HISS predicts that a (100)-oriented surface of In4PAs2Sb (I-42m) (12.3 Å thick) (remark: doubtful) has an electron work function of 4.66 eV.

PET-OMAD-S (machine-learned potential) predicts that a (100)-oriented surface of GaZn2La3 (Cmmm) (7.8 Å thick) has a surface energy γ of 0.73 J/m2.